First-principles data

According to r2SCAN+rVV10, Si2Se in Cmcm (at 600 K) has a median group velocity of heat-carrying phonons along the direction of lowest thermal conductivity of 1.5 km/s and a median phonon scattering time for heat-carrying modes in the direction of poorest heat conduction of 38 ps. According to r2SCAN+rVV10, MgBi2Te4 in #166 (at 300 kelvin) has a median group velocity of heat-carrying phonons along the direction of lowest thermal conductivity of 0.72 km/s and a median phonon scattering time for heat-carrying modes in the direction of poorest heat conduction of 47 ps. At the r2SCAN meta-GGA level, Ta4AlC3 in P63/mmc (at 600 K) shows a median group velocity of heat-carrying phonons along the direction of lowest thermal conductivity of 1.4 km/s and a median phonon scattering time for heat-carrying modes in the direction of poorest heat conduction of 25 ps. At the r2SCAN+U level, IrPtCoO6 in #163 (at 300 kelvin) shows a median group velocity of heat-carrying phonons along the direction of lowest thermal conductivity of 1.5 km/s and a median phonon scattering time for heat-carrying modes in the direction of poorest heat conduction of 11 ps. At the r2SCAN+rVV10 level, VO(AsO4) in P21/c (at 600 K) shows a median speed of heat-carrying phonons along the highest-κ direction of 2.6 km/s and a median heat-carrier lifetime in the most thermally conductive direction of 3.5 ps. At the r2SCAN meta-GGA level, La2Fe2O3S2 in I4/mmm (at 300 K) shows a median group velocity of heat-carrying phonons along the direction of lowest thermal conductivity of 1.8 km/s and a median phonon scattering time for heat-carrying modes in the direction of poorest heat conduction of 17 ps. At the r2SCAN+rVV10 level, NbBr4 in #12 (at 300 kelvin) shows a median speed of heat-carrying phonons along the highest-κ direction of 1.6 km/s and a median heat-carrier lifetime in the most thermally conductive direction of 5.6 ps. At the r2SCAN+U level, NiPtO4 in Cmmm (at 300 K) shows a median group velocity of heat-carrying phonons along the direction of lowest thermal conductivity of 2.1 km/s and a median phonon scattering time for heat-carrying modes in the direction of poorest heat conduction of 21 ps. At the r2SCAN+rVV10 level, ordered W0.5Mo0.5S2 in #187 (at 300 kelvin) shows a median speed of heat-carrying phonons along the highest-κ direction of 2.7 km/s and a median heat-carrier lifetime in the most thermally conductive direction of 59 ps. According to r2SCAN+rVV10, AlPS4 in P-42c (at 300 K) has a median speed of heat-carrying phonons along the highest-κ direction of 3.9 km/s and a median heat-carrier lifetime in the most thermally conductive direction of 3.0 ps. At the r2SCAN meta-GGA level, MoTaBa2N5 in #36 (at 300 kelvin) shows a median group velocity of heat-carrying phonons along the direction of lowest thermal conductivity of 1.7 km/s and a median phonon scattering time for heat-carrying modes in the direction of poorest heat conduction of 17 ps. At the r2SCAN meta-GGA level, BaB2S6 in Cmce (at 600 K) shows a median group velocity of heat-carrying phonons along the direction of lowest thermal conductivity of 1.5 km/s and a median phonon scattering time for heat-carrying modes in the direction of poorest heat conduction of 10 ps.